## monoclinic Ba$_{2}$SeS$_{5}$ (C2, monoclinic)
r2SCAN results
remark: doubtful: the cell and its end members may not have kept one structure
E$_{mix}$ (ref. BaS$_{3}$ and BaSe$_{3}$, both Aea2): -4.332 meV atom⁻¹